Relaxed structures from a DFT study of Ti on Si's site at the Si core of the 90° Shockley partial in SiC (F-43m)

They can include metastable forms and reference structures, such as a clean host or a free molecule. Learned potentials proposed many of the starting structures, and made any amorphous part.

The defect in the dipole's cell (C288Si287Ti), relaxed in r2SCAN:
576
Lattice="15.0888 -15.1411 0.0158 16.9147 15.1411 -0.0209 0 0 12.3218" pbc="T T T"
C 15.712 -12.928 0.014
Si 17.461 -12.285 0.018
C 12.054 -10.417 0.012
C 17.396 -10.398 0.012
Si 13.837 -9.781 0.012
C 8.442 -7.883 0.019
C 13.823 -7.887 0.006
Si 15.607 -7.255 0.005
C 20.926 -5.377 0.004
Si 22.699 -4.783 0.021
Si 6.612 -4.688 0.015
C 22.752 -2.898 0.021
C 27.846 -2.916 0.007
C 6.552 -2.784 0.013
Si 2.883 -2.195 0.017
C 2.628 -0.308 0.039
Si 0.818 0.321 0.009
Si 6.113 0.384 0.037
Ti 10.686 0.463 0.009
C 27.268 2.157 0.007
Si 29.044 2.828 -0.004
C 18.149 4.734 -0.002
C 23.547 4.682 0.029
C 12.862 4.764 0
Si 25.35 5.33 0.006
Si 14.625 5.377 -0.002
Si 19.947 5.356 0.004
C 9.34 7.245 -0.004
C 14.635 7.255 0.004
C 19.967 7.256 0.002
Si 11.104 7.853 0.018
Si 16.4 7.888 -0.001
Si 21.758 7.891 0.008
C 11.082 9.716 0.046
C 16.365 9.775 -0.004
C 21.739 9.797 -0.001
Si 12.828 10.355 0.005
Si 18.13 10.41 -0.006
C 18.037 12.3 -0.012
Si 14.472 12.907 -0.016
Si 23.541 2.756 0.065
Si 24.523 -2.323 0.169
C 25.056 -0.499 0.606
C 26.591 -0.494 1.317
Si 8.699 0.565 1.417
C 13.054 -12.937 1.549
C 20.031 -10.364 1.537
C 11.13 -7.89 1.548
C 16.491 -7.886 1.545
C 21.774 -7.874 1.54
Si 12.93 -7.257 1.547
Si 23.546 -7.289 1.55
Si 18.261 -7.25 1.545
C 12.966 -5.357 1.543
C 18.292 -5.369 1.54
Si 20.065 -4.751 1.543
Si 9.369 -4.669 1.517
Si 14.771 -4.731 1.541
C 20.148 -2.867 1.536
C 14.875 -2.839 1.538
C 9.408 -2.74 1.471
Si 11.321 -2.165 1.514
Si 16.691 -2.205 1.532
C 22.17 -0.38 1.486
C 16.927 -0.319 1.517
Si 13.445 0.333 1.525
Si 18.753 0.311 1.493
Si 30.177 0.311 1.514
C 3.264 2.229 1.54
C 13.626 2.221 1.532
C 18.954 2.199 1.524
C 8.386 2.387 1.526
Si 15.411 2.848 1.533
Si 20.789 2.804 1.531
Si 4.982 2.909 1.531
Si 10.169 2.922 1.54
C 15.488 4.736 1.538
C 20.843 4.71 1.542
C 26.243 4.665 1.54
C 10.212 4.788 1.541
Si 6.694 5.412 1.518
Si 11.981 5.377 1.542
Si 17.269 5.367 1.538
C 17.289 7.259 1.54
Si 13.745 7.871 1.545
Si 19.07 7.891 1.541
C 13.714 9.749 1.548
C 19.044 9.789 1.537
Si 15.463 10.395 1.536
Si 20.825 10.433 1.539
C 15.373 12.28 1.525
Si 17.113 12.93 1.526
C 16.893 14.82 1.522
Si 14.816 -12.297 1.554
C 14.739 -10.409 1.551
Si 11.131 -9.806 1.554
Si 16.506 -9.772 1.551
Si 7.544 -7.233 1.561
C 23.542 -5.442 1.557
C 7.551 -5.299 1.552
Si 25.292 -4.837 1.624
C 3.835 -2.809 1.56
Si 21.923 -2.27 1.551
Si 26.966 -2.329 1.555
Si 5.624 -2.143 1.576
C 5.372 -0.252 1.618
C 11.679 -0.311 1.577
Si 3.496 0.346 1.567
Si 26.268 2.726 1.553
Si 22.651 5.328 1.568
C 11.986 7.242 1.554
C 22.666 7.252 1.551
C 25.263 -2.994 1.714
C 24.382 2.107 1.656
Si 23.918 0.233 1.868
C 9.048 -0.305 3.023
C 19.543 -0.334 3.05
C 29.281 -0.337 3.013
Si 21.337 0.269 3.015
Si 27.403 0.264 2.964
C 15.716 -12.928 3.093
Si 17.465 -12.287 3.1
C 12.051 -10.425 3.09
C 17.395 -10.403 3.091
Si 13.835 -9.786 3.089
Si 19.148 -9.758 3.088
C 8.441 -7.887 3.098
C 13.824 -7.891 3.085
C 19.131 -7.886 3.084
Si 15.608 -7.258 3.084
Si 20.893 -7.268 3.083
Si 10.237 -7.236 3.087
C 15.646 -5.368 3.079
C 20.902 -5.412 3.083
C 10.257 -5.31 3.076
Si 22.668 -4.843 3.09
Si 12.081 -4.71 3.082
Si 17.431 -4.735 3.079
Si 6.65 -4.645 3.099
C 22.675 -3.017 3.087
C 27.849 -2.903 3.102
C 12.16 -2.813 3.084
C 17.533 -2.848 3.073
C 6.642 -2.68 3.103
Si 2.872 -2.198 3.093
Si 14.015 -2.193 3.077
Si 19.323 -2.222 3.072
Si 8.582 -2.123 3.052
C 2.635 -0.307 3.091
C 14.263 -0.307 3.082
Si 0.829 0.322 3.073
Si 10.823 0.342 3.07
Si 16.084 0.322 3.069
C 10.995 2.235 3.069
C 16.273 2.21 3.069
C 21.654 2.157 3.094
C 27.243 2.162 3.066
C 5.803 2.357 3.092
Si 18.077 2.839 3.067
Si 29.033 2.817 3.063
Si 12.772 2.852 3.072
Si 7.543 2.988 3.062
C 12.839 4.733 3.081
C 18.153 4.734 3.075
C 23.543 4.68 3.129
C 7.567 4.831 3.066
Si 25.35 5.326 3.088
Si 9.338 5.404 3.077
Si 14.612 5.361 3.079
Si 19.952 5.357 3.081
C 14.626 7.244 3.083
C 9.336 7.257 3.082
C 19.974 7.263 3.08
Si 11.106 7.848 3.1
Si 16.394 7.881 3.08
Si 21.769 7.902 3.087
C 11.091 9.701 3.128
C 16.36 9.77 3.077
C 21.761 9.826 3.079
Si 12.827 10.358 3.093
Si 18.125 10.406 3.075
C 18.03 12.296 3.067
Si 14.467 12.916 3.057
Si 6.013 0.511 3.241
Si 23.53 2.757 3.185
Si 24.356 -2.346 3.266
C 23.843 -0.512 3.73
Si 8.074 0.515 4.332
C 22.303 -0.5 4.401
C 26.735 -0.381 4.549
C 13.039 -12.941 4.625
Si 14.809 -12.304 4.632
C 14.735 -10.414 4.63
C 20.024 -10.359 4.642
Si 11.15 -9.785 4.631
Si 16.503 -9.776 4.631
C 11.141 -7.879 4.625
C 16.488 -7.89 4.626
C 21.772 -7.867 4.628
Si 12.936 -7.254 4.623
Si 18.257 -7.254 4.624
Si 23.544 -7.278 4.638
Si 7.542 -7.236 4.639
C 12.973 -5.359 4.616
C 18.287 -5.375 4.621
C 23.543 -5.424 4.643
C 7.548 -5.307 4.637
Si 20.059 -4.763 4.621
Si 9.365 -4.672 4.63
Si 14.775 -4.731 4.617
C 20.134 -2.89 4.616
C 3.806 -2.835 4.63
C 14.883 -2.842 4.61
C 9.4 -2.748 4.633
Si 21.905 -2.326 4.608
Si 26.961 -2.272 4.632
Si 11.294 -2.153 4.64
Si 16.694 -2.205 4.611
Si 5.572 -2.15 4.639
C 16.928 -0.319 4.604
Si 13.42 0.336 4.631
Si 18.734 0.315 4.593
Si 30.156 0.308 4.573
C 3.246 2.228 4.634
C 13.627 2.219 4.612
C 18.942 2.205 4.611
C 8.423 2.33 4.575
Si 15.414 2.845 4.61
Si 20.77 2.819 4.618
Si 26.338 2.805 4.638
Si 4.965 2.914 4.639
Si 10.183 2.907 4.604
C 15.488 4.733 4.617
C 20.836 4.719 4.626
C 26.278 4.709 4.623
C 10.208 4.772 4.611
Si 22.644 5.339 4.649
Si 6.689 5.418 4.61
Si 11.978 5.371 4.624
Si 17.27 5.363 4.616
C 11.984 7.237 4.636
C 17.287 7.254 4.619
C 22.662 7.256 4.632
Si 13.745 7.867 4.625
Si 19.067 7.884 4.62
C 13.716 9.742 4.627
C 19.036 9.778 4.615
Si 15.462 10.396 4.616
Si 20.814 10.418 4.617
C 15.372 12.286 4.603
Si 17.113 12.931 4.605
C 16.894 14.823 4.588
Si 25.3 -4.824 4.682
C 25.278 -2.973 4.739
C 5.158 -0.287 4.7
C 11.566 -0.267 4.675
Si 3.417 0.334 4.658
C 24.556 2.141 4.741
Si 24.988 0.259 4.953
C 7.803 -0.287 6.014
Si 21.51 0.261 6.044
C 12.197 -2.832 6.144
Si 14.034 -2.2 6.15
Si 19.335 -2.219 6.147
Si 8.318 -2.143 6.108
C 14.295 -0.316 6.143
C 19.63 -0.336 6.094
C 29.364 -0.34 6.129
Si 16.09 0.321 6.139
Si 27.569 0.263 6.083
C 21.686 2.158 6.135
C 11.065 2.348 6.149
Si 7.579 2.944 6.123
C 7.571 4.799 6.139
Si 9.339 5.393 6.149
C 18.031 12.297 6.15
Si 14.473 12.907 6.145
C 15.707 -12.929 6.177
Si 17.454 -12.286 6.183
C 12.054 -10.419 6.173
C 17.392 -10.398 6.175
Si 13.837 -9.783 6.171
Si 19.143 -9.74 6.172
C 8.442 -7.885 6.179
C 13.825 -7.891 6.165
C 19.134 -7.867 6.167
Si 15.608 -7.257 6.165
Si 10.242 -7.247 6.166
Si 20.902 -7.246 6.166
C 15.646 -5.366 6.159
C 20.925 -5.375 6.167
C 10.274 -5.337 6.153
Si 22.698 -4.782 6.182
Si 6.6 -4.699 6.176
Si 12.093 -4.723 6.155
Si 17.431 -4.733 6.159
C 22.752 -2.897 6.182
C 27.847 -2.916 6.168
C 6.523 -2.808 6.175
C 17.537 -2.844 6.153
Si 2.874 -2.197 6.179
C 2.616 -0.31 6.205
Si 0.812 0.32 6.172
Si 6.036 0.359 6.205
C 16.273 2.211 6.151
C 27.268 2.156 6.167
C 5.867 2.257 6.16
Si 18.074 2.842 6.15
Si 23.541 2.756 6.225
Si 29.044 2.827 6.157
Si 12.819 2.897 6.153
C 18.15 4.733 6.158
C 23.547 4.681 6.19
C 12.863 4.765 6.162
Si 25.35 5.329 6.167
Si 14.626 5.377 6.16
Si 19.946 5.354 6.164
C 9.337 7.247 6.158
C 14.634 7.255 6.165
C 19.964 7.252 6.163
Si 11.102 7.854 6.179
Si 16.399 7.887 6.16
Si 21.754 7.885 6.169
C 11.081 9.716 6.207
C 16.363 9.774 6.157
C 21.73 9.787 6.16
Si 12.828 10.355 6.166
Si 18.127 10.408 6.156
Si 24.523 -2.322 6.33
Si 10.907 0.5 6.273
C 25.057 -0.499 6.767
Si 8.812 0.512 7.338
C 26.591 -0.493 7.478
C 9.413 -2.74 7.612
C 22.169 -0.38 7.647
C 8.446 2.326 7.641
C 13.053 -12.937 7.712
Si 14.814 -12.298 7.717
C 14.738 -10.409 7.713
C 20.028 -10.366 7.7
Si 11.131 -9.808 7.714
Si 16.504 -9.772 7.713
C 11.131 -7.893 7.708
C 16.49 -7.885 7.707
C 21.772 -7.875 7.702
Si 12.932 -7.263 7.704
Si 23.543 -7.287 7.71
Si 7.545 -7.234 7.722
Si 18.259 -7.248 7.707
C 12.971 -5.368 7.696
C 18.29 -5.367 7.702
C 23.541 -5.441 7.718
C 7.551 -5.301 7.711
Si 9.37 -4.668 7.67
Si 14.773 -4.733 7.699
Si 20.064 -4.749 7.705
C 20.147 -2.865 7.697
C 3.825 -2.815 7.722
C 14.882 -2.841 7.695
Si 21.922 -2.27 7.712
Si 26.966 -2.329 7.716
Si 11.345 -2.161 7.669
Si 16.696 -2.204 7.691
Si 5.61 -2.147 7.738
C 11.761 -0.306 7.697
C 16.939 -0.318 7.674
Si 3.481 0.343 7.74
Si 13.503 0.323 7.698
Si 18.759 0.312 7.652
Si 30.176 0.31 7.677
C 3.259 2.228 7.705
C 13.645 2.218 7.692
C 18.957 2.2 7.684
Si 26.268 2.725 7.714
Si 15.421 2.848 7.694
Si 20.791 2.805 7.692
Si 4.98 2.904 7.691
Si 10.199 2.95 7.681
C 15.493 4.736 7.699
C 20.844 4.71 7.702
C 26.242 4.664 7.701
C 10.216 4.8 7.697
Si 22.652 5.328 7.728
Si 6.692 5.41 7.676
Si 11.987 5.383 7.702
Si 17.272 5.368 7.699
C 11.987 7.245 7.715
C 17.289 7.259 7.701
C 22.666 7.251 7.711
Si 13.747 7.874 7.706
Si 19.07 7.89 7.701
C 13.714 9.75 7.709
C 19.041 9.786 7.699
Si 15.463 10.395 7.698
Si 20.821 10.429 7.699
C 15.373 12.281 7.687
Si 17.112 12.929 7.689
C 16.893 14.82 7.689
Si 25.291 -4.836 7.785
C 5.33 -0.259 7.799
C 24.381 2.107 7.817
C 25.263 -2.993 7.875
Si 23.918 0.233 8.029
C 9.105 -0.279 9.043
Si 27.402 0.264 9.126
Si 19.148 -9.758 9.249
C 13.824 -7.892 9.247
C 19.13 -7.886 9.246
Si 15.607 -7.257 9.246
Si 20.893 -7.268 9.243
Si 10.237 -7.237 9.245
C 15.645 -5.367 9.241
C 20.901 -5.412 9.245
C 10.26 -5.313 9.23
Si 12.087 -4.723 9.232
Si 17.429 -4.734 9.241
C 22.675 -3.017 9.248
C 12.177 -2.841 9.223
C 17.533 -2.846 9.235
Si 14.026 -2.196 9.235
Si 19.322 -2.221 9.235
Si 8.608 -2.107 9.183
C 14.311 -0.311 9.247
C 19.543 -0.333 9.213
C 29.28 -0.337 9.176
Si 0.83 0.322 9.243
Si 10.89 0.324 9.203
Si 16.106 0.321 9.232
Si 21.337 0.27 9.177
C 11.014 2.232 9.206
C 16.281 2.211 9.232
C 27.243 2.162 9.227
C 5.828 2.349 9.241
Si 18.082 2.841 9.23
Si 29.032 2.817 9.225
Si 12.787 2.853 9.227
Si 7.577 2.959 9.184
C 12.844 4.735 9.239
C 18.156 4.736 9.237
C 7.577 4.81 9.209
Si 25.35 5.326 9.249
Si 9.339 5.41 9.229
Si 14.616 5.363 9.239
Si 19.954 5.358 9.242
C 14.628 7.245 9.244
C 9.336 7.261 9.241
C 19.976 7.265 9.241
Si 16.396 7.883 9.241
Si 21.771 7.905 9.247
C 16.361 9.771 9.238
C 21.765 9.829 9.239
Si 18.126 10.407 9.237
C 18.031 12.296 9.23
Si 14.467 12.916 9.219
C 15.717 -12.928 9.257
Si 17.465 -12.287 9.262
C 12.05 -10.425 9.252
C 17.395 -10.403 9.254
Si 13.834 -9.786 9.251
C 8.441 -7.887 9.259
Si 22.668 -4.842 9.252
Si 6.656 -4.64 9.256
C 27.849 -2.902 9.263
C 6.652 -2.671 9.257
Si 2.873 -2.199 9.257
C 2.638 -0.307 9.268
C 21.654 2.158 9.255
Si 23.53 2.757 9.346
C 23.544 4.681 9.29
Si 11.107 7.85 9.261
C 11.091 9.702 9.289
Si 12.827 10.359 9.255
Si 24.356 -2.346 9.427
Si 6.036 0.5 9.39
C 23.843 -0.512 9.891
Si 8.161 0.523 10.41
C 22.302 -0.5 10.563
C 26.734 -0.381 10.71
C 11.646 -0.343 10.71
Si 30.155 0.308 10.735
C 8.438 2.34 10.726
Si 10.192 2.922 10.732
C 13.039 -12.94 10.787
Si 14.809 -12.302 10.794
C 14.735 -10.412 10.793
C 20.031 -10.362 10.798
Si 11.149 -9.784 10.793
Si 16.503 -9.775 10.792
C 11.14 -7.877 10.786
C 16.488 -7.888 10.788
C 21.776 -7.873 10.784
Si 12.936 -7.253 10.785
Si 18.257 -7.253 10.785
Si 23.546 -7.279 10.798
Si 7.544 -7.233 10.8
C 12.972 -5.36 10.777
C 18.286 -5.375 10.783
C 23.543 -5.425 10.804
C 7.553 -5.301 10.796
Si 20.058 -4.764 10.782
Si 25.301 -4.824 10.844
Si 9.371 -4.669 10.782
Si 14.773 -4.731 10.78
C 20.133 -2.89 10.778
C 3.82 -2.827 10.791
C 14.882 -2.842 10.776
C 9.415 -2.742 10.775
Si 21.905 -2.327 10.77
Si 26.96 -2.272 10.793
Si 11.321 -2.174 10.769
Si 16.694 -2.204 10.776
Si 5.594 -2.145 10.798
C 16.932 -0.318 10.775
Si 3.445 0.337 10.825
Si 13.432 0.326 10.779
Si 18.736 0.316 10.76
C 3.261 2.229 10.792
C 13.626 2.217 10.773
C 18.943 2.206 10.775
Si 15.414 2.845 10.771
Si 20.77 2.82 10.78
Si 26.338 2.806 10.8
Si 4.982 2.912 10.789
C 15.49 4.734 10.778
C 20.837 4.721 10.787
C 26.278 4.71 10.784
C 10.213 4.783 10.76
Si 22.645 5.34 10.81
Si 6.698 5.409 10.76
Si 11.984 5.375 10.781
Si 17.271 5.365 10.777
C 11.987 7.239 10.796
C 17.289 7.257 10.78
C 22.664 7.26 10.793
Si 13.747 7.869 10.786
Si 19.07 7.888 10.781
C 13.717 9.743 10.788
C 19.041 9.783 10.776
Si 15.464 10.397 10.777
Si 20.821 10.424 10.777
C 15.372 12.286 10.765
Si 17.113 12.931 10.767
C 16.893 14.823 10.752
C 25.278 -2.973 10.9
C 5.213 -0.279 10.873
C 24.556 2.141 10.902
Si 24.987 0.259 11.114
C 8.015 -0.254 12.163
Si 21.509 0.261 12.207
Si 27.568 0.263 12.244
Si 19.148 -9.741 12.329
C 19.136 -7.868 12.326
Si 10.241 -7.243 12.327
Si 20.905 -7.249 12.324
C 15.644 -5.365 12.323
C 10.271 -5.331 12.315
Si 12.091 -4.72 12.317
Si 17.43 -4.733 12.322
C 12.19 -2.832 12.309
C 17.536 -2.845 12.317
Si 14.026 -2.199 12.315
Si 19.334 -2.219 12.31
Si 8.363 -2.146 12.27
C 14.277 -0.315 12.312
C 19.63 -0.337 12.259
C 29.362 -0.34 12.29
Si 16.078 0.321 12.306
C 16.267 2.211 12.314
C 21.686 2.158 12.297
C 5.879 2.263 12.316
C 11.043 2.391 12.302
Si 18.071 2.842 12.312
Si 12.812 2.895 12.313
Si 7.58 2.957 12.283
C 7.577 4.805 12.296
Si 9.346 5.391 12.311
